Calculated properties

We ran r2SCAN+rVV10 on C in an interstitial position (C_i) in 2H-WSe2 (space group P6_3/mmc, #194) and found that its closest carbon–selenium distance, charge state +1 is 1.81 Å, its closest carbon–selenium distance, charge state 0 is 1.83 Å, its closest carbon–selenium distance, charge state -1 is 1.84 Å and its closest carbon–selenium distance, charge state -2 is 1.87 Å.